Calculated properties

Task: estimate the r²SCAN+rVV10 result for C15H13NiS4 [P-1].
Answer: shortest C–H distance 1.08 Å, NN C–C separation 1.37 Å, shortest C–S distance 1.73 Å and shortest Ni–C distance 2.08 Å

Task: estimate the r2SCAN result for the 99Ru Mössbauer spectrum of Sm2Ru3Si5 [P4/mnc].
Answer: mean isomer shift δ with respect to metallic ruthenium -0.32 mm/s

Q: What does r2SCAN give for tetragonal NbPtRh2 [P4/mmm]?
A: The bare intraband plasma frequency ħω_p is 4.85 eV, the smallest eigenvalue of the unscreened plasma frequency tensor is 4.71 eV, the lowest bulk plasmon energy is 9.46 eV, the opaque-surface solar absorptance α_sol is 37 %, the T_vis of a 10 nm film is 9 % and the hyperbolic bandwidth is 0.00 eV.

Q: What does r2SCAN give for tetragonal Ag5CaIn [I-4m2]?
A: The unscreened plasma frequency is 5.12 eV, the root-mean-square Fermi velocity is 6.78 ×10⁵ m/s, the ρ0 × λ is 14.5 ×10⁻¹⁶ Ω m², the lowest plasma frequency ωp is 4.93 eV, the ħω_p (max) is 5.21 eV and the electrical resistivity times electron mean free path (ρ·λ) for transport along the best axis is 14.5 ×10⁻¹⁶ Ω m².

Task: estimate the r²SCAN shifted to the HSE06 gap result for tetragonal AtBi2LaO4 [P4/mmm].
Answer: theoretical absorption onset relative to the band gap 0.56 eV, direct absorption onset at α = 10 μm⁻¹ 3.14 eV, absorption coefficient at 589 nm from direct transitions 6.1 per μm and η_max of an ideal 0.5 μm thick solar cell (direct transitions only) 16.8 %

Task: estimate the r2SCAN result for orthorhombic Ag2AlS3 [Imm2].
Answer: optical dielectric constant (real part, 633 nm) 2.2 and Im(ε) at 633 nm 0.86

Q: What does r2SCAN give for tetragonal CrMo4W3 [P4/mmm]?
A: The product of resistivity and electron mean free path along the least favourable axis is 9.88 ×10⁻¹⁶ Ω m² and the transport spin polarization Pt is -11 %.

Q: What does r2SCAN give for cubic GdInPt4 [F-43m]?
A: The ε″ (interband, 3 eV) is 15 and the ε″ (interband, 5 eV) is 8.9.

Task: estimate the r²SCAN+rVV10 result for monoclinic Sn5Te7 [C2/m].
Answer: elastic modulus c46 2.2 GPa

Q: What does r2SCAN give for Y4Pd3Al16 [P4/mmm]?
A: The formation energy is -0.60 eV/atom.

Task: estimate the r2SCAN result for orthorhombic TaZn5 [Cmmm].
Answer: bulk modulus B0 123 GPa

Task: estimate the r2SCAN result for tetragonal Ge4Pt3RuY2 [P-4m2].
Answer: number of electrons in occupied 4s states per Ge atom 1.4, band center ε_4s − EF of occupied Ge states -9.53 eV, number of electrons in occupied 4p states per Ge atom 2.9 and band center ε_4p − EF of occupied Ge states -4.18 eV

Task: estimate the r²SCAN+rVV10 result for Ba3Sc2O5I2 [I4/mmm].
Answer: electron DOS mass mde 1.4 m_e, effective density of states in the conduction band at 300 K 4.3e+19 cm^-3, energy distance from the lowest conduction band to the next 0.10 eV, valence-band hole effective mass 1.4 m_e, DOS effective mass m*_DOS (holes) 2.6 m_e and effective DOS Nv (T = 300 K) 1.1e+20 cm^-3

Task: estimate the r2SCAN result for cubic Ag2GaZn [Fm-3m].
Answer: number of electrons in occupied 4d states per Ag atom 9.8, band center ε_4d − EF of occupied Ag states -5.70 eV, number of electrons in occupied 3d states per Zn atom 10, band center ε_3d − EF of occupied Zn states -8.11 eV, number of electrons in occupied 4s states per Ga atom 1.5 and band center ε_4s − EF of occupied Ga states -6.79 eV

Task: estimate the r2SCAN result for monoclinic AuYZn3 [P2_1/m].
Answer: reflectance at 450 nm 60 %, reflectance at 550 nm 65 %, reflectance at 633 nm 65 % and reflectance at 650 nm 66 %

Task: estimate the r2SCAN result for tetragonal Ni14PSi [P4/mmm].
Answer: product of resistivity and electron mean free path along the least favourable axis 11.1 ×10⁻¹⁶ Ω m² and transport spin polarization Pt 38 %